According to harmonic transition-state theory on optB88-vdW//rev-vdW-DF2, the dissociation of adsorbed NiCl2 into adsorbed NiCl and Cl on Ni/Si-terminated NiSi(111) with 5.2 preadsorbed I atoms per nm² (surface cell area 1.16 nm²) (remark: the same calculation in rev-vdW-DF2 missed its lab check on clean surfaces' barriers; the layer rearranges into a higher form than its reference, and a lower one may exist; the barrier may be too high, as the path starts above the reactants' lowest state; the saddle has no imaginary mode on a rigid slab; the saddle is mainly another motion than the bond's breaking) has a 300 °C reverse rate constant per site at unit coverages, log10(k/s⁻¹) of 3.6.

According to harmonic transition-state theory on RPBE//rev-vdW-DF2, the reaction Rh(hfac)(CO)2* + O* → Rh(CO)2* + CF3C(O)2CHC(CF3)O* on Rh(111) (hfac: hexafluoroacetylacetonate) (remark: a ligand is bound by another atom than usual; the saddle is only one stage's, and another may be higher; DFT didn't follow the whole path) has a 300 °C reverse rate constant per site at unit coverages, log10(k/s⁻¹) of 8.3.

At the harmonic transition-state theory on RPBE//rev-vdW-DF2 level, adsorbed CH3OH → adsorbed CH3O + adsorbed H on Ru(0001) bearing 3.1 Me-amd ligands per nm² (1.59 nm² cell, Me-amd: N,N'-dimethylacetamidinate) shows a 300 °C reverse rate constant per site at unit coverages, log10(k/s⁻¹) of 5.4 and a log10 of the reactive uptake coefficient at 300 °C, excluding site blocking by the layer of -19.4.

According to harmonic transition-state theory on RPBE//rev-vdW-DF2, H–H bond breaking (H2* → 2 H*) on Mo(321) at an acac precoverage of 2.4 per nm² (1.67 nm² cell, acac: acetylacetonate) has a 300 °C reverse rate constant per site at unit coverages, log10(k/s⁻¹) of 3.9 and a log10 of the reactive uptake coefficient at 300 °C, excluding site blocking by the layer of -0.8.